First-principles data

formula	space group	method	net magnetic moment μ [μ_B/atom]
rhombohedral TiMoZrS₃Se₃	R3	r²SCAN+D3(BJ)	0.22